Calculated properties

With DFT-r2SCAN, we obtain for vacancy-assisted Au migration in Ru$_{2}$Al$_{3}$ (space group I4/mmm) (on the Ru sublattice, in a pair with one Ru vacancy) a Bader charge on Au at the saddle point of -2.28 e, a m_Au at the TS of 0 μ_B, a defect relaxation volume in the saddle-point configuration of 8.1 Å³, a shortest Au–Al separation in the transition-state geometry of 2.59 angstrom and a shortest Au–Ru separation in the transition-state geometry of 2.97 angstrom.
With DFT-r2SCAN, we obtain for vacancy-assisted Au migration in NbB$_{2}$ (space group P6/mmm) (on the Nb sublattice, in a pair with one Nb vacancy) a gold Bader net charge in the minimum-energy state of -0.35 e, a magnetic moment of the gold atom in the minimum-energy configuration of 0 μ_B, a ground-state relaxation volume of 2.3 Å³ and a minimum Au-B distance in the ground state of 2.09 angstrom.
With DFT-r2SCAN, we obtain for cleavage along a (111) plane doped with Au at Ir sites in Ir (space group Fm-3m) (Γ_Au = 3.91 nm⁻² (1 per 4 primitive 2D cells), cell charge q = 0, cleavage between atomic planes spaced by 2.22 Å, pre-cleavage state with Au in the host) a partial charge on gold from Bader analysis of -0.07 e, a d$_{min}$(Au-Ir) of 2.718 angstrom and an expansion perpendicular to the sheet of 0.08 angstrom.